First-principles data

At the hybrid DFT (HSE06) level, an Au substitutional on W (Au_W) in WAlO4 (C2/m) (1 out of 6) (remark: doubtful: it includes the strain energy of another functional's geometry) shows a substitutional energy of 7.9 eV.

At the vdW-DF-cx level, a neutral Ir-on-Te antisite defect (Ir_Te) in IrAsTe (Pmn21) (24-site supercell) (remark: doubtful: the moment doesn't fit the electron count, so bands are partly filled on this k-mesh) shows a total magnetic moment per cell of 0.671 μB and a maximum local spin moment of 0.242 μB.

According to DFT (r2SCAN), ZrMnPt2 (I4/mmm) has a magnetic moment of 1.0 μB/atom.

According to DFT (r2SCAN), the (110) facet of Fe5Co4Ni (P4/m) (8.8 Å thick film) has a workfunction of 4.1 eV.

According to DFT (r2SCAN), Bi4S2SeTe3 (Imm2) has a volume of 31 Å^3/atom.

At the hybrid DFT (HSE06) level, Sn3GeO8 (Immm) shows a calculated widest gap in the density of states around EF of 2.829 eV and a calculated gap between the highest occupied and lowest unoccupied levels of 2.829 eV.

According to HISS, the (101) facet of Co4Zn (I4/m) (8.9 Å thick film) (remark: doubtful: the cells may be in different spin or electronic states, so their differences needn't come from the stated change) has a workfunction of 3.8 eV.

According to DFT-PBEsol, V8Co (I4/mmm) has a C33 of 305.2 GPa, a C44 of 39.03 GPa, a ν (Hill average) of 0.379, a polycrystalline longitudinal elastic wave velocity vl of 6.408 km s⁻¹, a vt (polycrystal) of 2.828 km s⁻¹ and an elastic-constant Debye temperature TD of 409.5 K.

According to hybrid DFT (HSE06), the (110) facet of LaYAgCu (F-43m) (12.7 Å thick film) has a workfunction of 3.0 eV.

According to DFT (r2SCAN), TaFeGe (P-62m) (remark: without LO-TO splitting) has a maximum zone-center phonon frequency (no LO-TO splitting) of 314 cm-1.

According to r2SCAN+D4, a Bi substitutional on Cd (Bi_Cd) (next to 4 S) in Cd2Zn4S5Se (Pm) (1 out of 4) has a calculated widest gap in the density of states around EF of 0.862 eV and a calculated gap between the highest occupied and lowest unoccupied levels of 0.089 eV.

According to AM05, the (110) facet of HfTi4N5 (I4/mmm) (8.6 Å thick film) has a N(E) within ~0.2 eV of EF of 0.471 states/eV per atom.